{"compound": "a-SiO₂ with 4.1 OH/nm²", "system": "etch step (*O)3Si(OH) + HF(g) + NH3(g) → (*O)2SiF(OH) + *OH + NH3(g) (HF breaking the Si-O back bond, with NH3 as the proton's relay), Si site with initial Si–O bond lengths of 1.59, 1.61, 1.64 and 1.65 Å, cell area 1.45 nm²", "method": "transition-state theory on HSE06-D3(BJ)//r²SCAN+rVV10", "remark": "r2SCAN+rVV10 missed its lab check on barriers; one patch of a glass that a learned potential made; one site of one small amorphous model; the surface is metastable, as it has a lower form", "log10 of the unimolecular rate constant in s⁻¹ at 25 °C, adsorbed state to transition state": -3.4, "log10 of the unimolecular rate constant in s⁻¹ at 250 °C, adsorbed state to transition state": 3.4, "log10 of the unimolecular rate constant in s⁻¹ at 600 °C, adsorbed state to transition state": 7.0}